First-principles data

Compound & Case & Method & Remark & Lattice thermal conductivity at 300 K (1e17 defects/cm³) [W/(m K)] & Lattice thermal conductivity at 300 K (1e18 defects/cm³) [W/(m K)] & Lattice thermal conductivity at 300 K (1e19 defects/cm³) [W/(m K)] & Lattice thermal conductivity at 300 K (1e20 defects/cm³) [W/(m K)] \\
\hline
beta-trisilicon tetranitride & Sb atom occupying a Si lattice site (SbSi), defect charge -1, off-center Sb resembling an interstitial next to a vacancy, scattering by free carriers excluded, mean over crystal directions & r2SCAN + T-matrix and Boltzmann transport & this method missed its lab check on dopants that give free carriers; the defect's scattering is probably a little low; this method makes the pure crystal's conductivity far too high & 204 & 195 & 149 & 64.2 \\